DFT results

According to LDA against the same mixture, YMgPd2 (No. 225) (compare: mixture) has an energy in LDA above the mixture of its competing phases of 29 meV per atom.